First-principles data

Calculations on the reaction O-SiHCl2* + H2O2 → O-SiHCl(OOH)* + HCl (co-reactant's ligand exchange; following O-H* + SiHCl3 → O-SiHCl2* + HCl; the grafted Si is bonded to one O of the surface) on OH-terminated α-cristobalite SiO2(101) with 4.9 OH nm⁻² as single silanols (1.63 nm² cell) with HSE06-D3(BJ)//r²SCAN+rVV10 yield a theoretical electronic gap of the thin slab model with its surface states prior to the reaction step of 7.79 eV, an E_HOMO (slab, vs. vacuum, before reaction) of -9.00 eV, a slab ε_LUMO referenced to the vacuum level (before reaction) of -1.21 eV, a theoretical thin-slab Eg at the TS including surface states of 5.86 eV, a theoretical final-state band gap Eg of the thin slab (with surface states, without any gas-phase product) of 7.18 eV and a highest occupied level of the slab relative to the vacuum level after the reaction and removal of any gaseous product of -8.54 eV.
Calculations on the dissociation of adsorbed SiH3CH3 into adsorbed SiH2CH3 and H on CH3-precovered Ni/Si-terminated NiSi(111) (5.2 CH3/nm²) (1.16 nm² cell) with optB88-vdW//rev-vdW-DF2 (remark: the same calculation in rev-vdW-DF2 missed its lab check on clean surfaces' barriers; DFT didn't follow the whole path) yield an activation energy from the adsorbed reactant of 0.72 eV, a reverse activation barrier from the separately adsorbed products of 0.61 eV and a TS energy shift, covered minus clean surface, gas-referenced of 0.49 eV.
Calculations on an O atom (bonded to 1 Ga and 3 Zn; 3.42 Å from the defect) at interstitial H (charge +1; as a hydroxyl; nearest metals Zn at 2.5 Å, Zn at 2.5 Å, Zn at 2.6 Å, Ga at 3.1 Å and In at 3.6 Å) in amorphous In-Ga-Zn-O (In:Ga:Zn = 1:3:6) with DFT-r2SCAN (remark: such values missed their lab check; a learned potential made the glass; includes a lasting rearrangement of the glass; the sign means little, as η is near 1) yield a ¹⁷O quadrupole coupling C_Q (eQV_zz/h) of -2.45 MHz and an electric-field-gradient (EFG) asymmetry η of 0.95.
Calculations on the reaction Ir(MeCp)(cod)* → Ir(cyclo[C(CH2)CHCHCHCH])(cod)* + H* on Ir(111) precovered with 7.4 O per nm² (1.61 nm² cell, cod: 1,5-cyclooctadiene) with RPBE//rev-vdW-DF2 (remark: any barrier to entering the layer is left out) yield an ETS − E(gas-phase reactant) of 1.85 eV.
With r²SCAN+rVV10, we obtain for N2O adsorbed on fluorinated anatase TiO2(101), with 5.2 terminal F and 5.2 bridging F per nm² (coverage 0.86 per nm², intact) (remark: not checked against measurements) an adsorption energy (negative if bound) of -0.24 eV.
Calculations on the product adduct Ta(N(CH3)2)I4···Al(N(CH3)2)2I of the gas-phase ligand exchange between TaI5 and Al(N(CH3)2)3 (singlet) with ωB97X-D3(BJ) yield a r_Al–I (bond formed during the reaction) of 2.50 angstrom and a MBO(Al–I) for the bond formed during the reaction of 1.01.
Calculations on a complex of fluorine at an interstitial site and hafnium-site niobium (F_i–Nb_Hf) in m-hafnium oxide (charge -2, spin 1, about C1 symmetry, nucleus: Nb with 7 O at 2.07 to 2.33 Å, part of the defect and with the most spin) with r²SCAN on HSE06 geometries (remark: transition-metal guests' couplings missed their lab check; the orbital term is left out, and may be large; in a test radical the isotropic part was over 25% off the all-electron value) yield an axial part (A∥ − A_iso)/2 of the niobium-93 hyperfine tensor of 17.1 MHz.
With r²SCAN+rVV10, we obtain for ZrO2 (polar orthorhombic Pca2₁) doped with Ba on 6.25% of the cation sublattice and charge-balanced by vacancies on 3.12% of O sites (clamped to the polar phase's (001) plane at -2% biaxial strain, in its own lowest orientation, one quasi-random Zr30Ba2O62 cell) (remark: not checked against measurements) a shortest pseudocubic lattice parameter of 4.955 angstrom, a bpc (apc ≤ bpc ≤ cpc) of 5.209 angstrom and a pseudocubic long-axis length of 5.336 angstrom.
With DFT-PBEsol, we obtain for rutile TiO2 codoped with 2 Y_Ti and 1 W_Ti per 16 f.u. (lowest arrangement found, stress-free, space group P1, the ideal rutile cell's axes a ≤ b, single domain at 0 K and fixed strain) (remark: the same calculation in r2SCAN+rVV10 missed its lab check; the rutile cell can't hold a distortion that may lower it; the cell is polar, so this may be a frozen ferroelectric's response; undoped rutile TiO2 comes out much too soft) a static relative permittivity εr (lowest principal value) of 91.6, a median eigenvalue of the static permittivity tensor εs of 159 and a maximum static dielectric eigenvalue ε_max of 183.
Calculations on silicon-site gold (Au_Si) in 3C-silicon carbide [No. 216] (net spin 3 μB at charge 0 and 2 μB at charge -1) with HISS (remark: the spin is unsure; this method missed its lab check) yield an ε(-1/0) − Ev of 1.95 eV and an Ec − ε(-1/0) of 0.80 eV.
Calculations on SiH2SiH2* dissociation to 2 SiH2* on the Si termination of Mo3Si(110), precovered with 5.9 O per nm² (1.35 nm² cell) with RPBE//rev-vdW-DF2 (remark: not checked against measurements; an adsorbate has partly split; the layer rearranges into a higher form than its reference, and a lower one may exist) yield a reaction energy E_rxn, non-interacting separate adsorbates of -0.17 eV.
Calculations on a Cl atom (in Cl3Hf; bonded to Hf) of reacted HfCl4 (split into Cl3Hf (on In and O) and Cl (on In)) on bare (111) surface of cubic bixbyite In2O3 (coverage 0.56 per nm²) with PBEsol ΔSCF on r²SCAN+rVV10 geometries (remark: its lab check passed, but had no case like this; other products may be lower) yield a Cl 2p3/2 BE (vs. E_vac of the adsorbate-free surface, one-point calibration to experiment) of 203.71 eV.
Calculations on aqueous-phase silicon–oxygen bond scission by H3PO4 with H3O⁺ participation in silicon oxynitride modeled as the Si(NH2)2(OH)-OSiH3 cluster (3 further explicit waters, etchant at 1 mol/L, its parts already together, associative path) with r²SCAN-D4/SMD//B3LYP-D4 (remark: this method missed its lab check; probably overstates the barrier, as another protonated group would leave first) yield a ΔG‡ at 25 °C (maximum rise in G from the reactants or any prior minimum) of 47.2 kJ mol⁻¹ and a log10 of the pseudo-first-order Eyring rate constant per bond in s⁻¹ at 25 °C and 1 mol/L preassociated etchant of 4.5.
With B3LYP-D4/C-PCM with no outer waters, we obtain for aqueous [Fe(C2H8N2)3]³⁺ (octahedral, doublet, ligand bound by 6 amine N; ligand, in any protonation state: ethylenediamine) a r(Fe–N_amine) of 2.013 angstrom.
Calculations on an O atom (bonded to 3 In and 1 Ga; 3.66 Å from the defect) at an O vacancy (charge +2; the missing O was bonded to 4 In; nearest metals In at 2.2 Å, In at 2.4 Å, In at 2.6 Å, In at 2.7 Å and In at 3.5 Å) in amorphous indium-gallium oxide (2:1 In:Ga) with DFT-r2SCAN (remark: such values missed their lab check; a learned potential made the glass) yield a ¹⁷O quadrupole coupling C_Q (eQV_zz/h) of 1.85 MHz and an electric-field-gradient (EFG) asymmetry η of 0.82.
Calculations on lithium-site barium (Ba_Li) in LiNbO3-type lithium tantalate (with the pure elements as reservoirs) with r²SCAN with HSE06 band edges (remark: not converged with the cell's size; not checked against measurements) yield a formation energy ΔEf with the Fermi level at the center of the bandgap of 0.14 eV and a thermodynamically stable charge state at EF = E_VBM + Eg/2 of 1 e.
Calculations on an interstitial N2 molecule in amorphous In-Zn oxide (In:Zn = 1:1) (mean over sites beside voids) with HSE06 (relaxed in HSE06) + transition-state theory with r²SCAN prefactors (remark: a learned potential made the glass; not checked against measurements; a lower hop is often missed; one hop doesn't show how mobile it is) yield a log10 k for the minimum-barrier hop of N2 to a new site (k in s⁻¹), q = 0, at 100 °C of -8.6, a log10 k for the minimum-barrier hop of N2 to a new site (k in s⁻¹), q = 0, at 250 °C of -2.4 and a log10 k for the minimum-barrier hop of N2 to a new site (k in s⁻¹), q = 0, at 400 °C of 1.0.
Calculations on a Ga atom (bonded to 4 O at 1.80 to 1.90 Å) (the lower in coupling of 2 such) in amorphous gallium-zinc oxide (1:1 Ga:Zn) (defect-free, quenched sample 4) with HSE06 on r²SCAN geometries (remark: such values missed their lab check; a learned potential made the glass) yield a ⁷¹Ga quadrupole coupling constant (C_Q) of -12.8 MHz.
With r²SCAN+rVV10, we obtain for the etch step *AlCl + HCl(g) → *AlCl-Cl + H (on 1 O) (HCl splitting its H-Cl bond) on chlorinated α-Al2O3(0001) (terminal Cl: 5.1 nm⁻², bridging OH: 5.1 nm⁻²) (1.37 nm² cell) a dipole change Δμ per cell along the outward surface normal (adsorbed-product state minus starting surface) of -0.08 e Å.
Calculations on hafnium-site silver (Ag_Hf) in HfZrO4 (HZO) [No. 4] (an ordered alloy) with DFT-r2SCAN yield a distance between Ag and its nearest neighbor O in the 0 charge state of 2.03 angstrom, a Δr(Ag) from the lattice site, q = 0 of 0.25 angstrom, a distance between Ag and its nearest neighbor O in the -3 charge state of 2.19 angstrom and a Δr(Ag) from the lattice site, q = -3 of 0.11 angstrom.
With r²SCAN ΔSCF, we obtain for a Zn atom (neighbours O at 1.83, 1.95 and 1.95 Å; nearest metal Zn at 2.76 Å; 3.89 Å from the defect) at an O vacancy (charge +2; the missing O was bonded to 2 Ga and 1 Zn; nearest metals Zn at 2.3 Å, Ga at 2.9 Å, Ga at 2.9 Å, Zn at 3.0 Å and Zn at 3.2 Å) in amorphous gallium-zinc oxide (1:5 Ga:Zn) (remark: not checked against measurements; a learned potential made the glass; includes a lasting rearrangement of the glass; without the cell's charged background, about 0.2 eV higher per unit of positive charge) a Zn 2p core-level shift (CLS) from the mean Zn binding energy in the pristine film of 0.67 eV.
Calculations on a Ga vacancy near the interface of pseudomorphic Al0.5Ga0.5N on GaN(0001) (1.0 Å into the Al0.5Ga0.5N from interface 2, the N face, (000-1), of GaN against Al0.5Ga0.5N, at a site bonded to 4 N) with DFT-HSE06 (remark: one site in one model; a metastable level; the defect moves or rebonds away from this site; this method missed its lab check; includes rebonding) yield a vertical trap level above EV of GaN, charge state +3 → +2 of 2.09 eV, a structural relaxation energy after vertical charging, q = +3 to q = +2 of 1.15 eV, a vertical trap level above EV of GaN, charge state +2 → +3 of -0.26 eV, a structural relaxation energy after vertical charging, q = +2 to q = +3 of 1.21 eV and a ΔQ (+3/+2) of 4.3 amu^½ Å.
With PBEsol ΔSCF on r²SCAN+rVV10 geometries, we obtain for a Cl atom (in Cl4W; bonded to W) of reacted WCl6 (split into Cl4W (on O and Ru) and 2 × Cl (on Ru)) on Ru(0001) with a quarter monolayer of atomic oxygen adsorbed at hcp hollows in a (2×2) arrangement (coverage 0.99 per nm²) (remark: its lab check passed, but had no case like this; other products may be lower) a Cl 2p3/2 binding energy (referenced to the Fermi level, calibrated to one measured line) of 197.95 eV.
With LAK on r²SCAN geometries, we obtain for an O atom (bonded to 1 Ga and 2 Zn; 2.80 Å from the defect) at an O vacancy (charge 0; the missing O was bonded to 2 Ga and 1 Zn; nearest metals Zn at 1.5 Å, Ga at 1.6 Å, Ga at 1.8 Å, Ga at 3.1 Å and Ga at 3.3 Å) in amorphous gallium-zinc oxide (2:1 Ga:Zn) (remark: such values missed their lab check; a learned potential made the glass) a ¹⁷O quadrupole coupling C_Q (eQV_zz/h) of 4.77 MHz.